Q: What does GGA-PBE give for SnGeSe2 (space group R-3m) (+1% biaxial strain in the (0001) plane)?
A: The E_strain is 1.384 meV/atom and the avg. in-plane stress (+ = tension) is 0.862 GPa.

Task: estimate the rev-vdW-DF2 result for hexagonal FeSe (space group P6_3/mmc).
Answer: magnetic moment 0.94 μB/atom

Q: What does GGA-PBE give for monoclinic Cd4Zn2Se3Te3 (space group Cm) (uniaxially strained by -3.6% along [010], zero transverse strain)?
A: The average nearest-neighbor distance is 2.599 angstrom, the shortest Zn–neighbor distance in the first coordination shell is 2.455 angstrom and the longest Zn bond length in the first coordination shell is 2.661 angstrom.

Q: What does AM05 give for monoclinic ordered Si0.5Ge2.5N4 (space group Pm)?
A: The calculated band gap is 2.31 eV.

Task: estimate the GGA-PBEsol result for hexagonal NaNbS2 (space group P6_3/mmc) (biaxially strained by -1.5% in the (10-10) plane).
Answer: hole effective mass (harmonic mean over directions) 0.632 m₀, E_strain 4.383 meV/atom and avg. in-plane stress (+ = tension) -2.703 GPa

Task: estimate the GGA-PBEsol result for tetragonal BiIn (space group P4/mmm).
Answer: mean density of states in a window of roughly ±0.2 eV centred on E_F 0.530 states/eV per atom, ħω_p (directional average) 7.926 eV, in-plane Drude plasma frequency 8.442 eV, c-axis Drude plasma frequency 6.777 eV, orientationally averaged ρλ figure of merit 9.424 10⁻¹⁶ Ω m² and basal-plane ρλ 8.665 10⁻¹⁶ Ω m²

Q: What does GGA-PBEsol give for an isolated sheet of Pt3TeSSe4 (uniaxial strain of +0.8% parallel to the shortest primitive vector)?
A: The in-plane lateral strain is -0.217 %.

Task: estimate the GGA-PBE result for trigonal In3B3P5As (space group P3m1).
Answer: volume per atom 18.9 Å3/atom

Q: What does r²SCAN give for orthorhombic AgCuNiSn (space group Pmm2)?
A: The volume per atom is 15.1 Å3/atom.

Q: What does GGA-PBEsol give for trigonal CoPdNi (space group P3m1) (biaxially strained by -3% in the (11-20) plane)?
A: The lattice parameter a is 2.552 angstrom, the lattice parameter c is 6.012 angstrom, the D_calc is 10.66 g/cm^3, the average nearest-neighbor distance is 2.412 angstrom, the shortest Co–neighbor distance in the first coordination shell is 2.351 angstrom and the longest Co bond length in the first coordination shell is 2.668 angstrom.

Q: What does GFN1-xTB (tight binding) give for trigonal Si4Ge2CSn (space group P3m1) (P3m1-ordered, unlike-pair fraction 27%)?
A: The mean density of states in a window of roughly ±0.4 eV centred on E_F is 0.211 states/eV per atom and the relative energy vs. the P3m1 ordering with 31% heteroatomic pairs is -42.29 meV/atom.

Q: What does GGA-PBE give for trigonal ordered GaP0.5Sb0.5 (space group P3m1) (under biaxial strain of +2% in the (0001) plane, other dimensions fixed)?
A: The mean density of states in a window of roughly ±0.2 eV centred on E_F is 0.065 states/eV per atom, the E_strain is 7.846 meV/atom and the avg. in-plane stress (+ = tension) is 2.500 GPa.

Task: estimate the PET-OMat-S (machine-learned potential) result for cubic MgEu (space group Pm-3m) (-2% uniaxial deformation along [001]).
Answer: E_strain 0.620 meV/atom and σ (uniaxial, tension positive) -0.318 GPa

Task: estimate the PET-OMat-S (machine-learned potential) result for rhombohedral CrFeCu4Ge2 (space group R-3m).
Answer: single-crystal elastic constant C11 165.5 GPa, single-crystal elastic constant C12 105.8 GPa, single-crystal elastic constant C13 77.33 GPa, single-crystal elastic constant C33 186.2 GPa and single-crystal elastic constant C44 6.83 GPa

Q: What does LDA give for hexagonal B2NAs (space group P-6m2)?
A: The volume per atom is 12.8 Å3/atom.

Q: What does GGA-PBEsol give for trigonal MgCdHgSe3 (space group P3m1) (remark: doubtful: the gap is so narrow that the bands may be inverted)?
A: The electron effective mass is 0.04 m₀.